Simulation summary

compound & system & functional & remark & electron affinity [eV] \\
\hline
Ge$_{2}$PBr & sheet, ε$_{biax}$ = +1% in plane & r2SCAN & - & 4.29 \\
GeTe & sheet & HSE06@PBE & - & 3.19 \\
GeBi$_{2}$Te$_{4}$ & sheet & WC & - & 4.23 \\
HfSeTe & sheet & PBEsol & doubtful & 5.33 \\
SnSO$_{4}$ & sheet & HSE06@PBE & - & 3.25 \\
ZrSe3 & sheet, +1.6% biaxial strain in its plane & optB86b-vdW & - & 4.98 \\
ordered SnS$_{1.5}$Se$_{0.5}$ & sheet & HSE06@PBE & doubtful & 5.12 \\
BiSbTe3 & sheet & PBE+D3(BJ) & - & 4.23 \\
PtPI & sheet & PBE & doubtful & 3.92 \\
Pt2SSe3 & sheet & PBEsol & doubtful & 4.26 \\
BiSbSe$_{2}$Te & sheet, ε$_{biax}$ = +1.5% in plane & rSCAN & - & 4.88 \\
HfZrSe$_{2}$Te$_{2}$ & sheet, +6% uniaxial strain along the shortest lattice vector & PBEsol & - & 5.06 \\
ZrS$_{2}$ & sheet, +0.75% uniaxial strain along the shortest lattice vector & WC & - & 5.33 \\
ordered As$_{2}$S$_{1.5}$Se$_{1.5}$ & sheet, ε$_{biax}$ = -1% in plane & HSE06@PBE & doubtful & 3.98 \\
ordered MoS$_{1.5}$Se$_{0.5}$ & sheet, ε$_{biax}$ = +1.2% in plane & BLYP & doubtful & 4.37 \\
Hf3SSe3Te2 & sheet & r2SCAN+rVV10 & - & 4.76 \\